Calculated properties

Compound, Space group, System, Theory, Remark, Result
CuAu-I ordered In0.5Ga0.5As, "P-4m2, no. 115", "Cl(i) diffusion, an ordered alloy, path: the lowest for long-range travel within one plane, charge +1", DFT-r2SCAN, not checked against measurements, migration barrier 1.18 eV
Mo2N, "I41/amd, no. 141", "vacancy-assisted Ti migration, substitutional on the Mo site, paired with V_Mo", optB86b-vdW on r2SCAN geometries, "not checked against measurements; the host's order may not be its lowest; the perfect host can distort, which makes this less sure; a lower path may be missing; activation energies built on it missed their lab check", "E_m in the (001) plane 2.57 eV; upper-bound activation energy for migration in three dimensions 2.63 eV; E_saddle,max (solute hops) − E_min (solute–vacancy pair) 2.22 eV"
hexagonal La2O3, "P-3m1, no. 164", "Ni(i) diffusion, path: the lowest for long-range travel within one plane, charge 0", DFT-PBEsol, not checked against measurements, "migration barrier 0.61 eV; migration volume ΔV_m = ∂E_m/∂P -3.0 Å^3; ∂E_m/∂ε_biax in the (001) plane, tensile strain positive 152 meV/%; lowest (signed) strain coefficient of the migration energy among orientations, under uniaxial tension along [100] 4 meV/%; largest (most positive) strain coefficient of the migration energy among orientations, under uniaxial tension along [100] 62 meV/%"
Si vacancy on the Si-terminated (001) surface of I4/mmm Pt2Si, -, "unreconstructed, termination with the lowest surface energy", DFT-r2SCAN, this method missed its lab check on pure metals' adatoms; this ideal face wouldn't be stable in equilibrium, migration barrier 1.43 eV